Calculated properties

CuTlTe2 [I-42d] was studied in PET-MAD-S 1.6 (machine-learned potential) (remark: without LO-TO splitting), where its highest-frequency Γ mode without LO–TO splitting equals 177 cm-1.

Within GGA-PBEsol, WHf2Si2C5 [R3m, rhombohedral] is found to have an E_form of 0.10 eV per atom.

Within MS-PBEl, SnTiPtSe6 [P-31m, trigonal] (remark: doubtful: it includes the strain energy of another functional's geometry) is found to have an E_form of -0.58 eV per atom.

Within r2SCAN+D3(BJ), Sn3Zr2SSe9 [P3m1, trigonal] is found to have a hole eff. mass (directional harmonic avg.) of 0.310 m_e.